Calculated properties

compound & space group & functional & result \\
\hline
triclinic CsMo(AsO$_{4}$)$_{2}$ & P$\bar{1}$, #2 & r2SCAN+U & formation energy from the elements -1.7 eV per atom \\
CsRb2NpO5 & Immm & r2SCAN shifted to the HSE06 gap with spin–orbit coupling & photon energy at which the direct absorption coefficient reaches 1 μm⁻¹ 2.87 eV; computed onset–gap separation (E$_{onset}$ − E$_{gap}$) 0.19 eV; photon energy at which the direct absorption coefficient reaches 10 μm⁻¹ 4.07 eV; coefficient of direct absorption for 589 nm light 0.00 per μm; theoretical maximum power conversion efficiency of a 0.5 μm thick solar cell from direct absorption 5.5 % \\